Task: estimate the GGA-PBE result for Al<sub>4</sub>P<sub>3</sub>Sb [#160] (+2% uniaxial strain along [0001]).
Answer: volume per atom 23.2 Å3/atom